Calculated properties

r²SCAN predicts that a (110)-oriented LaCoGe2 surface in Cmcm, No. 63 has a work function of 3.0 eV.
r²SCAN predicts that YCuSn in P63mc has a density of 6.98 g/cm³, an energy above competing phases of 8 meV/atom, a cohesive energy of 4.43 eV/atom and a states at Fermi level of 0.12 per eV per atom.
HSEsol predicts that NiGe2O6 in P42/mnm, No. 136 has a net moment of 0.0 μB/atom.
r2SCAN+rVV10 predicts that RbIn2Te4 in C2/m, No. 12 has a bulk modulus of 18 GPa.